Calculated properties

## a-InGaZnO4 with 6.9 surface OH sites per nm², band of the Ga-O stretch of O bonded to Ga and Si (mixed with the Si-O stretch of O bonded to Ga and Si; 2 modes per cell) at the reacting site after the step O-H* + O-SiH2(NEt2)* → (O)2SiH2* + HNEt2 (earlier: SiH2(NEt2)2 binds at O-H and loses NEt2 as HNEt2), 1.2 nm² surface cell
rev-vdW-DF2 results
remark: not checked against measurements; one small patch, and a learned potential made the glass; the product may have lower forms
infrared intensity (per cell, field normal to the surface): 15 km/mol

## α-cristobalite SiO2(101) surface with 4.9 single silanol groups per nm², band of the torsion of OH bonded to Si (mixed with the bend of OH bonded to Zr; one mode per cell) at the reacting site before the step Zr-O-H* + Hf(NMe2)4 → Zr-O-Hf(NMe2)3* + HNMe2 (earlier: ZrCl4 binds at O-H and loses Cl as HCl, then H2O replaces the grafted group's Cl with OH, releasing HCl (three times)), 1.6 nm² surface cell
PBEsol results
remark: not checked against measurements
infrared intensity (per cell, field normal to the surface): 18 km/mol

## bare ruthenium (0001) substrate, band of the rock of CH3 bonded to Ru and Si (mixed with the rock of CH3 bonded to Si; the highest in wavenumber of 3 such; one mode per cell) at the reacting site before the step SiMe3* → SiMe2* + Me* (earlier: SiMe3(NMe2) dissociates at its bond to NMe2), 1.0 nm² surface cell
PBEsol results
remark: not checked against measurements
infrared intensity (per cell, field normal to the surface): 30 km/mol

## (0001) face of beta-Si3N4 carrying 6.0 NH2 sites and 6.0 NH sites per nm², band of the bend of CH bonded to two C (mixed with the C-C stretch of CH bonded to two C; the 2nd highest in wavenumber of 9 such; one mode per cell) at the reacting site after the step N-H* + SiPh(OMe)3 → N-SiPh(OMe)2* + MeOH, 1.5 nm² surface cell
rev-vdW-DF2 results
remark: not checked against measurements; the product may have lower forms
infrared intensity (per cell, field normal to the surface): 0.7 km/mol

## hydroxyl-terminated monoclinic HfO2(-111) with 2.3 terminal and 2.3 bridged OH per nm², band of the bend of OH bonded to two Hf (the 2nd highest in wavenumber of 5 such; one mode per cell) at the reacting site after the step O-H* + TiCl4 → O-TiCl3* + HCl, 1.3 nm² surface cell
r²SCAN+rVV10 results
remark: not checked against measurements; the product may have lower forms
infrared intensity (per cell, field normal to the surface): 2.3 km/mol

## H-terminated Si(100)-(2×1) (one H per dimer atom), band of the antisymmetric C-H stretch of CH3 bonded to C (12 modes per cell) at the reacting site after the step Si-H* + Mo(NtBu)2(NMe2)2 → Si-Mo(NtBu)2(NMe2)* + HNMe2, 1.2 nm² surface cell
rev-vdW-DF2 results
remark: not checked against measurements; the product may have lower forms
infrared intensity (per cell, field normal to the surface): 32 km/mol

## bare Mo(110), band of the C-H stretch of CH3 bonded to N (the lower in wavenumber of 2 such; 2 modes per cell) at the reacting site before the step NMe2* → MeN=CH2* + H* (earlier: NMe2 is adsorbed alone), 1.1 nm² cell
rev-vdW-DF2 results
remark: not checked against measurements
infrared intensity (per cell, field normal to the surface): 11 km/mol

## hydroxylated α-Al2O3(0001), with 15.3 bridging OH per nm², band of the Al-O stretch of OH bonded to two Al and Hf (one mode per cell) at the reacting site before the step O-HfCl3* + H2O → O-HfCl2(OH)* + HCl (earlier: HfCl4 binds at O-H and loses Cl as HCl), 1.4 nm² cell
r²SCAN+rVV10 results
remark: not checked against measurements; less sure, as it couples to atoms that were held
infrared intensity (per cell, field normal to the surface): 12 km/mol

## bare rhodium (111) substrate, band of the rock of CH3 bonded to C (mixed with the C-C stretch of CH3 bonded to C; the 2nd highest in wavenumber of 3 such; one mode per cell) at the reacting site before the step Et* + H* → C2H6 (earlier: C2H6 dissociates at a bond to H), 1.0 nm² surface cell
PBEsol results
remark: not checked against measurements
infrared intensity (per cell, field normal to the surface): 0.8 km/mol